r2SCAN+rVV10 predicts that the (001) surface of Cs2Pt3Ge4 [Ibam] (another cut) has a specific surface energy of 0.7 J/m2.
r2SCAN+rVV10 gives the (131) surface of Cs2YbI2Br2 [Cmmm] a specific surface energy of 0.3 J/m2.
PBE gives the (2 1 1) surface plane of Th-Os compound ThOs [Pm-3m, cubic] a specific surface energy of 1.0 J/m2.
r2SCAN gives the (0 1 0) surface plane of vanadium monoarsenide [Cmcm, orthorhombic] a specific surface energy of 1.3 J/m2.
PBE gives the (0 1 0) surface plane of copper mercury telluride CuHg4Te5 [Imm2, orthorhombic] a specific surface energy of 0.1 J/m2.
r2SCAN+rVV10 gives the (0 0 1) surface plane of tantalum rhenium oxide TaReO6 [C2/m, monoclinic] a specific surface energy of 0.9 J/m2.
PBE predicts that the (1 0 1) surface plane of potassium copper sulfide KCu4S3 [P4/mmm, tetragonal] has a specific surface energy of 0.2 J/m2.
r2SCAN+rVV10 gives the (1 0 0) surface plane of lanthanum yttrium nickel iodide LaYNiI [Pnma, orthorhombic] (NSP calculation) a specific surface energy of 0.5 J/m2.
r2SCAN+rVV10 gives the (1 0 0) surface plane of half-Heusler titanium nickel stannide (NSP calculation) a specific surface energy of 2.3 J/m2.
rev-vdW-DF2 gives the (1 0 0) surface plane of BaTeI [C2/m, monoclinic] a specific surface energy of 0.2 J/m2.
PBE predicts that the (10-17) surface plane of Th2CN [R-3m, rhombohedral] has a specific surface energy of 1.1 J/m2.
PBE gives the (0 0 1) surface plane of Os-Be compound Os2Be [I4/mcm, tetragonal] a specific surface energy of 3.1 J/m2.